Simulation summary

CaPb$_{3}$ (Pm$\bar{3}$m)
functional: WC
remark: doubtful: it includes the strain energy of another functional's geometry
energy of mixing from Ca and Pb in the Fm-3m structure: -368.3 meV/atom